DFT results

Compound; Space group; Method; Result
Zr₂Co₃Ni; R-3m; r2SCAN meta-GGA; "mean Bader basin volume (Zr) 13.9 Å³; mean Bader basin volume (Co) 14.0 Å³; mean Bader basin volume (Ni) 14.5 Å³"
RbGeSbSe₃; P2₁/m; r2SCAN+rVV10; "mean Bader basin volume (Rb) 28.2 Å³; mean Bader basin volume (Ge) 19.3 Å³; mean Bader basin volume (Sb) 21.3 Å³; mean Bader basin volume (Se) 35.5 Å³"
Ti₂MoAl; P4/mmm; r2SCAN meta-GGA; "mean Bader basin volume (Ti) 11.3 Å³; mean Bader basin volume (Mo) 21.9 Å³; mean Bader basin volume (Al) 19.6 Å³"
DyCo(CN)₆; P6₃/mmc; r2SCAN meta-GGA; "mean Bader basin volume (Dy) 15.1 Å³; mean Bader basin volume (Co) 7.7 Å³; mean Bader basin volume (C) 10.4 Å³; mean Bader basin volume (N) 21.6 Å³"
AgCuNiF₆; P-1; r2SCAN+U; "mean Bader basin volume (Ag) 15.8 Å³; mean Bader basin volume (Cu) 8.8 Å³; mean Bader basin volume (Ni) 8.6 Å³; mean Bader basin volume (F) 13.3 Å³"
KTl3Pu2Se6; C2/m; r2SCAN+rVV10; "mean Bader basin volume (K) 20.8 Å³; mean Bader basin volume (Tl) 31.2 Å³; mean Bader basin volume (Pu) 20.7 Å³; mean Bader basin volume (Se) 34.2 Å³"
BaRu(BO₃)₂; R-3; r2SCAN meta-GGA; "mean Bader basin volume (Ba) 24.1 Å³; mean Bader basin volume (Ru) 10.7 Å³; mean Bader basin volume (B) 1.7 Å³; mean Bader basin volume (O) 14.3 Å³"
YCu6O8; Fm-3m; r2SCAN meta-GGA; "mean Bader basin volume (Y) 11.2 Å³; mean Bader basin volume (Cu) 14.1 Å³; mean Bader basin volume (O) 11.9 Å³"